Calculated properties

crystal & space group & system & functional & remark & result & expt. \\
\hline
LiYPb & P63mc & no spin & r2SCAN meta-GGA & - & E_form -0.67 eV/atom & - \\
K2Pb2O3 & I2_13 & - & r²SCAN+rVV10 & - & crystal density 6.17 g/cm^3; energy above the convex hull of competing phases -56 meV/atom; E_coh per atom 3.82 eV/atom & density = 5.98 g/cm³ (cubic) \\
SrGeI4 & P21/m & - & r²SCAN+rVV10 & or more & m*_e along the heaviest axis 50 m₀ & - \\
Fe7Ir & Im-3m & - & r2SCAN meta-GGA & - & crystal density 9.89 g/cm^3; energy above the convex hull of competing phases -5 meV/atom; E_coh per atom 5.07 eV/atom & - \\
silver(II) oxide & P4_2/mmc & wavelength: 633, thickness: 200 & PBEsol, for the best-conducting or the mean polarisation & - & energy of the lowest-lying plasmon mode for the most conducting or the mean polarization 1.58 eV & - \\
Pb3Sb2Se5Br2 & P-3m1 & - & HSE06+D3 & - & calculated E_g^dir 0.87 eV; crystal density 6.95 g/cm^3; energy above the convex hull of competing phases 46 meV/atom & - \\
LiN & Pmmm & - & r2SCAN meta-GGA & - & maximum zone-center phonon frequency without the nonanalytic correction 1558 cm^-1; lowest optical phonon frequency 245 cm^-1; rms vibrational wavenumber 577 cm^-1 & - \\
Mn3(BO3)2 & Pnnm & - & r²SCAN+U & the magnetic order is undecided & largest site-resolved magnetic moment 4.25 μ_B; saturation magnetic polarisation J_s 0.00 T; FM stabilisation energy against the most favourable competing order -20 meV per magnetic atom & - \\
ordered In0.5Al0.5O & I-42d & - & r2SCAN meta-GGA & - & electron band mass 0.54 m₀ & - \\
LaBiS3 & P21/m & temperature: 300 & Boltzmann equation in r²SCAN & - & average lattice thermal conductivity at room temperature from the Boltzmann transport equation with r2SCAN 1.53 W/mK; lowest principal lattice thermal conductivity at room temperature from the phonon Boltzmann equation with r2SCAN force constants 1.11 W/mK; max-to-min anisotropy ratio of the phonon thermal conductivity at room temperature from r²SCAN BTE calculations 2.08 & - \\
NiZn & Pmma & - & DFT (PBEsol) & - & crystal density 8.97 g/cm^3; density of states at the Fermi level 0.41 per eV per atom & - \\
AuGaSiSe4 & I-4 & - & r2SCAN meta-GGA & - & magnetic moment per atom 0.00 μB/atom & - \\
Ni3Ga2Ge & P6/mmm & - & r2SCAN meta-GGA & - & crystal density 7.75 g/cm^3; energy above the convex hull of competing phases 40 meV/atom; E_coh per atom 4.24 eV/atom; density of states at the Fermi level 0.53 per eV per atom & - \\
Na2SrZn & P4mm & - & r2SCAN meta-GGA & - & magnetic moment per atom 0.00 μB/atom & - \\
strontium nitride iodide & R-3m & - & r2SCAN meta-GGA & - & ε_elec from r2SCAN 5.04 & - \\
NaAg2HS2 & P3m1 & - & r²SCAN with independent particles and r²SCAN's gap & - & IPA optical dielectric constant 6.45; spread in the absorption edge across light polarizations 1.48 eV & - \\
BaBeAlI7 & P1 & - & r²SCAN+rVV10 & - & B_0 11 GPa & - \\
NaCd2AlO4 & I-42m & - & r2SCAN meta-GGA & - & magnetic moment per atom 0.00 μB/atom & - \\
W3NiP2 & P2_1/m & - & r2SCAN meta-GGA & - & magnetic moment per atom 0.00 μB/atom & - \\
PdCdAs & F-43m & - & r²SCAN+rVV10, from the optical spectrum & - & Drude plasma energy ħω_p 5.90 eV & - \\
CaHf2N3 & P6_3/mmc & - & DFT (PBEsol) & - & E_form -1.77 eV/atom & - \\
Zr3Mo2Ga3B & P63/mcm & - & r2SCAN meta-GGA & - & E_form -0.58 eV/atom & - \\
Zr2SnB2 & P-6m2 & - & r2SCAN meta-GGA & - & resistivity ρ at 300 K 9.6 micro-ohm cm & - \\
CsNaPbF6 & F-43m & - & r2SCAN meta-GGA & - & static dielectric constant κ 5.1 & - \\